First-principles data

We ran r2SCAN on zinc blende Al0.67Sc0.33N with Hf on 8.33% of the cation sites and C on 8.33% of the anion sites (stress-free, one quasi-random Al28Sc16Hf4C4N44 cell) (remark: not checked against measurements) and found that its a-axis length is 4.599 Å.
When Mg on Zr's site next to Si on Zr's site in monoclinic ZrO2 (P21/c) (charge -1, spin 1/2, about C1 symmetry, nucleus: O with 2 Zr at 2.09 to 2.15 Å, with the most spin) is calculated with r2SCAN on HSE06 geometries (remark: this charge is never the stable one; in a test radical the isotropic part was over 25% off the all-electron value), the a_iso(¹⁷O) is -94.9 MHz and the ¹⁷O anisotropic HFCC A_aniso (A∥ = A_iso + 2A_aniso) is -120 MHz.
When an ordered monolayer of the carboxylic acid C7HF5O2 (R-COOH → RCOO* + H*, R = pentafluorophenyl, H* on a surface anion) on bare Cu2O(111) (2.15 molecules per nm², 2 per cell) is calculated with BEEF-vdW on rev-vdW-DF2 geometries (remark: this kind of calculation missed its lab check; such changes were mostly too negative; a non-stoichiometric surface may be more stable; protons moved, so the layer isn't quite the equation's product; includes a rearrangement of the surface), the work function shift ΔΦ on coating (vacuum-level step, excluding band bending) is 0.24 eV.
We ran r2SCAN on chromium disilicide (P6222, No. 180) (C40 phase, pure shear stress on the (11-21) plane in the [1-100] direction) and found that its τ_true(γ = 1.4%) is 2.62 GPa, its τ_true(γ = 3.5%) is 6.49 GPa, its τ_true(γ = 7%) is 12.5 GPa, its τ_true(γ = 10.5%) is 17.8 GPa, its τ_true(γ = 14%) is 21.9 GPa and its τ_true(γ = 17.5%) is 24.7 GPa.
We ran HSE06 ΔSCF on r2SCAN+rVV10 geometries on a Cl atom (bonded to Si of the surface) of reacted HCl (split into Cl (on Si) and H (on C)) on 4H-SiC slab with a bare (11-20) face (adsorption density 0.93 nm⁻²) (remark: other products may be lower) and found that its BE(Cl 2p3/2) relative to E_vac of the surface prior to adsorption (single-line experimental calibration) is 204.01 eV.
We ran B3LYP-D4/C-PCM on the aqueous cleavage of the Sn-O bond of Sn(OH)2F-OSn(OH)3 (a cluster model of SnO2) by HCl (3 further explicit waters, etchant at 1 mol/L, its parts already together, a path on which the metal first binds the new group) (remark: this method missed its lab check; the metal has fewer neighbors than in many solids, so may react far more easily than its film; the metal may hold too few waters; ωB97M-V's barriers on metals are below measured ones; forms with a further bridge, which can be much lower, were left out) and found that its free energy difference at 25 °C between the two points that fix the ωB97M-V barrier (upper minus lower) is 49.4 kJ mol⁻¹.
We ran r2SCAN+rVV10//rev-vdW-DF2 on the reaction CH2CHCHCH2* → CH2CHCHCH* + H* on Hf/N-terminated HfN(100) (remark: not checked against measurements) and found that its reaction energy for separately adsorbed reactants and products is 0.65 eV.
When a Ga atom (bonded to 4 O; 2.86 Å from the defect) at an O vacancy (charge 0; the missing O was bonded to 1 In and 2 Ga; nearest metals Ga at 1.4 Å, In at 2.0 Å, Ga at 2.7 Å, Ga at 2.9 Å and Ga at 3.3 Å) in amorphous ternary oxide containing indium and gallium in a mole ratio of 1 to 5 is calculated with HSE06 on r2SCAN geometries (remark: such values missed their lab check; a learned potential made the glass), the ⁷¹Ga QCC (C_Q) is 26.9 MHz.
When an O atom (bonded to 1 In, 1 Ga and 1 Zn; 3.28 Å from the defect) at an O vacancy holding one H (charge -1; as H on metal; the missing O was bonded to 1 In, 1 Ga and 1 Zn; nearest metals Ga at 1.5 Å, In at 1.8 Å, Zn at 2.3 Å, In at 3.4 Å and Ga at 3.6 Å) in amorphous InGaZnO_x (In/Ga/Zn molar ratio 1/4/1) is calculated with LAK on r2SCAN geometries (remark: such values missed their lab check; a learned potential made the glass; metals trap two of the electrons, and in HSE06 such forms are almost never as stable as charge +1), the C_Q(¹⁷O) is 4.30 MHz.
We ran PBEsol on Zr-substituted perovskite PbTiO3 (2 Zr on Ti sites per 8 formula units) (single SQS cell clamped at its stress-free shape and volume, P4mm space group, pseudocubic setting with a ≤ b ≤ c, one domain, T = 0 K) (remark: the same calculation in r2SCAN+rVV10 missed its lab check; functionals give different forms of the perovskite cell; the cell is polar, so this may be a frozen ferroelectric's response) and found that its large-signal permittivity along b over ±1 MV/cm is 116, its induced dielectric polarization P_ind (E ∥ b, 1 MV/cm) is 10.23 μC cm⁻² and its dielectric energy density at an applied field of 1 MV/cm in the b direction is 5.01 J/cm³.
We ran RPBE//rev-vdW-DF2 on the reaction Si3H8* → SiH3SiH2* + SiH3* on Ni-terminated δ-Ni2Si(100) (axes b < a < c) precovered with 13.4 Si per nm² (1.05 nm² of surface per periodic cell) (remark: the surface itself rearranges; the reactant is unbound in this method, so this means little) and found that its intrinsic activation energy of the surface step, from the adsorbed reactant is 0.84 eV.
We ran HISS on interstitial hydrogen in amorphous indium tin zinc oxide (In:Sn:Zn = 4:1:1) (remark: a learned potential made the glass; leaves out levels buried in the valence band) and found that its standard deviation over sites of the occupied Kohn-Sham level of H, charge -1 is 0.16 eV.